r2SCAN run on 2H-MoS2 (space group P63/mmc), N on S's site next to interstitial H, 2H polytype, at the measured lattice, charge 0, C3v symmetry, atom: the defect's N, with 1 H and 3 Mo as neighbours finished: Einstein frequency along the stiffest axis (all other atoms fixed) = 1065 cm-1, Einstein wavenumber along the intermediate principal axis (all other atoms fixed) = 568 cm-1, Einstein wavenumber along the softest principal axis (all other atoms fixed) = 565 cm-1
LAK on r2SCAN geometries run on amorphous In-Ga-Zn oxide (In:Ga:Zn = 1:1:2), O atom (bonded to 1 In and 3 Zn; 3.59 Å from the defect) at an O vacancy holding one H (charge +1; as H on metal; the missing O was bonded to 1 In, 1 Ga and 2 Zn; nearest metals Zn at 1.9 Å, Ga at 1.9 Å, In at 2.2 Å, Zn at 2.4 Å and In at 3.4 Å) (remark: such values missed their lab check; a learned potential made the glass) finished: ¹⁷O quadrupole coupling C_Q (eQV_zz/h) = 1.64 MHz
PBEsol on r2SCAN+rVV10 geometries run on rutile TiO2 with 1 Al for Ti and 1 interstitial H in 8 formula units, lowest arrangement found, (110) film at -2% biaxial strain, space group P1, the ideal rutile cell's axes a ≤ b (remark: not checked against measurements) finished: site-averaged aa component of the Al Born effective charge tensor = 3.54 e, avg. Al Born effective charge (BEC, bb component) = 3.51 e, average dynamical effective charge of aluminum in the c direction = 3.82 e, site-averaged aa component of the Ti Born effective charge tensor = 5.57 e, avg. Ti Born effective charge (BEC, bb component) = 5.80 e, average dynamical effective charge of titanium in the c direction = 6.82 e
LC-ωPBE-D3(BJ)/SMD//B3LYP-D4 with no outer waters run on aqueous half-reaction [VO(OH)3] + H2O + H⁺ + e⁻ ⇌ [VO(OH)2(H2O)2] (remark: the same calculation in ωB97M-V/SMD missed its lab check; the method's mean absolute error on like measurements is 0.44 V) finished: standard electrode potential relative to the standard hydrogen electrode (SHE) = 0.48 V
vdW-DF2 run on W(CO)6 adsorbed on the bare (111) facet of Cu, non-dissociative adsorption, θ = 1.14 nm⁻² (remark: the same calculation in r2SCAN+rVV10 missed its lab check; at best metastable, as a reacted form is lower in r2SCAN+rVV10) finished: ΔE_ads (negative means binding) = -0.35 eV
RPBE//r2SCAN+rVV10 run on Si(100)-(2×1), with one NH2 and one H on each dimer, and every NH2 on the same side of the row, reaction N-H* + MoO2Cl2 → N-MoO2Cl* + HCl (first ligand exchange), 1.18 nm² cell (remark: r2SCAN+rVV10 missed its lab check on barriers) finished: Ea from the adsorbed state = 0.59 eV, transition-state energy relative to the separated reactants = 0.65 eV, reverse activation energy from an intermediate = 0.28 eV, Ea,overall incl. desorption (largest energy increase from any state to a later one) = 0.65 eV
harmonic transition-state theory on optB88-vdW//rev-vdW-DF2 run on reaction Al(hfac)(CH3)2* → Al(CH3)2* + hfac* on Rh(111), hfac: hexafluoroacetylacetonate (remark: the same calculation in rev-vdW-DF2 missed its lab check on barriers; a bond is so stretched that an adsorbate may be little more than its pieces; DFT didn't follow the whole path) finished: log10 kf(200 °C) in s⁻¹ = 2.7, log10 kf(300 °C) in s⁻¹ = 4.7, log10 kf(400 °C) in s⁻¹ = 6.1
PBEsol run on Y-doped wurtzite Ga0.75Sc0.25N with Y on 2.08% of cation sites, σ = 0, single SQS configuration, Ga35Sc12YN48 (remark: not checked against measurements) finished: lattice constant a = 3.281 angstrom, c-axis lattice parameter = 5.205 angstrom
harmonic transition-state theory on r2SCAN+rVV10//rev-vdW-DF2 run on dissociation step Mo(NH2)(HI)(ad) → Mo(NH2)(ad) + HI(ad) on β-Mo2N(001) with mixed Mo/N termination (remark: the same calculation in rev-vdW-DF2 missed its lab check on barriers) finished: log10 kf(200 °C) in s⁻¹ = 8.7, log10 kf(300 °C) in s⁻¹ = 9.4, log10 kf(400 °C) in s⁻¹ = 9.9, log10 of the reverse rate constant in s⁻¹ at 300 °C, per site at unit coverages = 10.2
r2SCAN+rVV10 run on wurtzite AlN with Ca on 8.33% of the cation sites and Ge on 8.33% of the cation sites, stress-free, one quasi-random Al40Ca4Ge4N48 cell (remark: this method missed its lab check) finished: thickness-mode electromechanical coupling coefficient kt² = 6.6 %
HSE06 run on Y/Ta co-substituted Pca2₁ Hf0.5Zr0.5O2 (Y on 6.25% of cation sites, Ta on 6.25% of cation sites), fully relaxed, one Hf14Zr14Y2Ta2O64 special quasirandom structure (SQS), single-domain, x_1 along the long axis and x_3 along P, with P referenced to fluorite (remark: not checked against measurements) finished: elastic stiffness constant C11 = 351 GPa, elastic stiffness constant C22 = 405 GPa, elastic stiffness constant C33 = 396 GPa, elastic stiffness constant C23 = 130 GPa, elastic stiffness constant C13 = 101 GPa, elastic stiffness constant C12 = 135 GPa
r2SCAN+rVV10 run on a free-standing (-111) film of 5 cation layers cut from monoclinic (P21/c) HfO2, in-plane lattice relaxed, with areas as cut, bare (remark: not checked against measurements) finished: lower principal in-plane strain from the bulk's lattice (positive if tensile) = -1.43 %, higher principal in-plane strain from the bulk's lattice (positive if tensile) = -0.36 %, energy gained by relaxing the in-plane lattice = 8.6 meV per cation
scalar-relativistic MP2 run on an isolated pair of neutral Be atoms, lowest electronic state found, spin-unrestricted (remark: unlike r2SCAN's) finished: net number of unpaired electrons at 1.8 Å = 0.00
harmonic transition-state theory on rev-vdW-DF2 run on reaction Ru(C6H6)(chd)* → Ru(cyclo[CCHCHCHCHCH])(chd)* + H* on Ru(0001) precovered with 1.3 C6H6 per nm², 1.59 nm² cell, chd: 1,3-cyclohexadiene (remark: this method missed its lab check on clean surfaces' barriers; the barrier may be too high, as the path starts above the reactants' lowest state; any barrier to entering the layer is left out) finished: log10 of the reactive uptake coefficient at 300 °C, excluding site blocking by the layer = 0.0
B3LYP-D4/C-PCM with no outer waters run on [FeF3(H2O)3] in aqueous solution, octahedral structure, 2S + 1 = 6 finished: O–H distance for the bond involving the most positive hydrogen atom = 0.972 angstrom, zero-point vibrational energy (ZPVE) = 207.5 kJ mol⁻¹, CN(Fe) = 6
r2SCAN+rVV10//rev-vdW-DF2 run on SiHCl on the Co/Si-terminated (100) surface of CoSi (remark: the same calculation in rev-vdW-DF2 missed its lab check; the slab's lower magnetic state isn't used) finished: E_form (ref. SiH4(g), HCl(g), H2(g)) = -1.97 eV
CCSD(T)//ωB97X-D3(BJ) run on MoF(g) + e⁻ → Mo⁻(g) + F(g) (remark: not checked against measurements) finished: reaction threshold energy from thermochemistry at 0 K = 4.07 eV
ωB97M-V/SMD//B3LYP-D4 run on the aqueous cleavage of the Si-O bond of SiF3-OGe(OH)3 (a cluster model of SiGe's oxide) by HF2⁻, 3 further explicit waters, etchant at 1 mol/L, associative path (remark: this method missed its lab check; no saddle was found, so a constrained structure stands in for it) finished: activation free energy from the separated reactants to the first transition state (Si–F bond formation) at 25 °C = 14.9 kJ mol⁻¹
r2SCAN run on glassy InGaZnO4, In atom (neighbours O at 2.05, 2.09, 2.12, 2.12 and 2.23 Å; nearest metal Zn at 2.97 Å), quenched, defect-free, sample ID 3 (remark: not checked against measurements; a learned potential made the glass) finished: In 1s BE shift (initial state only) vs. mean In BE of the defect-free film = -0.03 eV
rev-vdW-DF2 run on NBN(ads) on Mo(321) finished: total net Bader charge summed over the adsorbate atoms = -1.67 e, work function change upon adsorption at one adsorbate per 1.11 nm² = 0.26 eV, highest-frequency harmonic mode of the adsorbate = 1469 cm-1
HSE06 run on 4H-silicon carbide, nickel substituting for silicon, Si_h site, net magnetic moment 1 μB when the charge is +1 and 2 μB when it is 0 (remark: such energies were too low in their lab check) finished: classical (Franck-Condon) emission energy for radiative electron capture at charge +1 = 2.44 eV, vertical optical ionization energy, electron to the conduction band, initial charge state 0 = 3.01 eV, classical (Franck-Condon) emission energy for radiative hole capture at charge 0 = 0.13 eV, vertical valence-band-to-defect transition energy, initial charge +1 = 0.70 eV
LAK run on Mo on Al's site in a stack of amorphous Al2O3 between Mo(110) electrodes, 9.0 Å from the electrode's outer plane at interface 1, in the amorphous Al2O3, at a site bonded to 4 O, 8.9×10¹³ per cm² (remark: one site in one model; unstable Bader basins) finished: number of electrons donated to the metal gate by the defect, Bader partitioning = -0.05, molybdenum Bader charge = 1.92 e
r2SCAN+rVV10 run on wurtzite CoO(0001) with 5.7 bridging OH per nm² (a model of cobalt's native oxide), reaction MoF6 → MoF5* + F*, 1.40 nm² cell (remark: other bonds change too; the saddle may be that of another motion) finished: dTS(Mo–O) of the bond formed in the reaction = 1.75 angstrom, dTS(F–Co) of the bond formed in the reaction = 1.87 angstrom, Mo–F separation at the saddle point for the bond that breaks = 3.28 angstrom, lower bound on ν_imag of the transition state = 31 cm-1, ZPE correction to ETS (reference: separated reactants) = 0.03 eV
r2SCAN-D4//PBE0-D3(BJ) run on gas-phase reaction BH2(NCO) → BH + HNCO (remark: not checked against measurements; the program warned about an electronic state) finished: ΔrH(298 K) = 481.8 kJ mol⁻¹
r2SCAN+rVV10 run on pyrrole adsorbed on Co(0001), with a full layer of H in fcc hollows, non-dissociative adsorption, θ = 1.19 nm⁻² (remark: not checked against measurements) finished: ΔE_ads (negative means binding) = -0.52 eV
scalar-relativistic r2SCAN run on Cd + Bi system (two neutral atoms in free space), lowest electronic state identified finished: ΔE from the lowest to the next-lowest electronic configuration found at R = 0.4 Å = 0.69 eV, ΔE from the lowest to the next-lowest electronic configuration found at R = 0.45 Å = 0.38 eV, ΔE from the lowest to the next-lowest electronic configuration found at R = 0.6 Å = 0.45 eV, ΔE from the lowest to the next-lowest electronic configuration found at R = 0.7 Å = 0.60 eV, ΔE from the lowest to the next-lowest electronic configuration found at R = 0.8 Å = 0.06 eV, ΔE from the lowest to the next-lowest electronic configuration found at R = 0.9 Å = 0.74 eV
LAK on r2SCAN geometries run on amorphous In-Ga-Zn-O (In:Ga:Zn = 1:3:6), O atom (bonded to 2 In and 2 Zn at 1.85 to 2.25 Å), quenched, defect-free, sample ID 2 (remark: such values missed their lab check; a learned potential made the glass) finished: ¹⁷O quadrupole coupling C_Q (eQV_zz/h) = 1.64 MHz
HSE06 run on cubic strontium titanate (space group Pm-3m), boron interstitial, chemical potentials referenced to the elemental phases (remark: a lower state may be missing; not checked against measurements) finished: formation energy with the Fermi level at midgap = -3.34 eV, ground-state defect charge for EF − EV = Eg/2 = 3 e, formation energy at the VBM for charge state +3 = -8.33 eV
scalar-relativistic ωB97M-V run on H + W system (two neutral atoms in free space), lowest-energy spin-unrestricted solution found (remark: unlike r2SCAN's) finished: net number of unpaired electrons at 0.5 Å = 3, net number of unpaired electrons at 0.6 Å = 3, net number of unpaired electrons at 0.7 Å = 3, net number of unpaired electrons at 0.8 Å = 3, net number of unpaired electrons at 0.9 Å = 3, net number of unpaired electrons at 1 Å = 3
HSE06 run on wurtzite gallium nitride, diffusion of interstitial chlorine, path: the lowest for long-range travel, charge +1 (remark: a rival form or path lies close; not checked against measurements) finished: ΔVm (> 0 if the migration barrier rises under compression) = 1.4 Å3, rate of change of the diffusion barrier with equibiaxial tensile strain in the (001) plane = -200 meV/%, lower limit over orientations of the slope of hopping barrier versus tensile strain, uniaxial loading along [100] = -112 meV/%, (∂Em/∂ε)_max over orientations, uniaxial stress along [100], tension positive = 19 meV/%
HSE06 run on β-Si3N4 (space group P63/m), Ge on Si's site next to interstitial O, charge -1, spin 1/2, about C1 symmetry, nucleus: Si with 4 N at 1.72 to 1.75 Å, 2.98 Å from the atom with the most spin (remark: this charge is never the stable one; the isotropic part lacks core polarization) finished: isotropic hyperfine constant a(²⁹Si) = 1.32 MHz, anisotropic ²⁹Si hyperfine constant b (A∥ = a + 2b) = -0.59 MHz
r2SCAN-D4/SMD//B3LYP-D4 run on the aqueous reaction H2O2 + GeH(OH)3 → H2O + Ge(OH)4, undissociated molecules at 1 mol/L in pure water, no explicit solvent (remark: checked against only a few measurements) finished: ΔG at 25 °C = -371.7 kJ mol⁻¹